First-principles data

r2SCAN predicts that a Si dangling bond (backed by three Si, a centre of the Pb family) near the interface of SiO₂ on (110)-oriented Si (0.7 Å into the Si from interface 2, total charge 0, reaction: Si• + H2 → Si-H + H) (remark: one path at one site in one model; the same calculation in HSE06 missed its lab check) has a total-energy change from separated reactants to separated products of 1.29 eV.
LC-ωPBE gives an N dangling bond (backed by two Si) near the interface of Si2N2O on Si(001) (3.2 Å into the amorphous Si2N2O from interface 2, total charge 0, reaction: N• + H2 → N-H + H) (remark: one path at one site in one model; not checked against measurements) a total-energy change from separated reactants to separated products of -0.72 eV.